Computed values

MACE-MPA-0+D3(BJ) (machine-learned potential) run on Mg2ZnCl6 (C2/m, monoclinic), +1% (001) biaxial strain finished: strain energy per atom = 1.272 meV/atom, direction-averaged in-plane stress σip (positive for tension) = 0.928 GPa
r2SCAN+rVV10 run on ZnSnN2 (R3m), +2% biaxial strain in the (0001) plane finished: strain energy per atom = 10.78 meV/atom, direction-averaged in-plane stress σip (positive for tension) = 6.275 GPa
MACE-MPA-0 (machine-learned potential) run on NaLiTa2O6 (R3), +1.5% uniaxial strain along [0001], other dimensions held finished: strain energy per atom = 1.650 meV/atom, stress along the uniaxial loading direction (positive for tension) = 2.982 GPa
PET-OMat-S (machine-learned potential) run on Ge5Si3 (P3m1, trigonal), +1% (0001) biaxial strain finished: strain energy per atom = 2.370 meV/atom, direction-averaged in-plane stress σip (positive for tension) = 1.659 GPa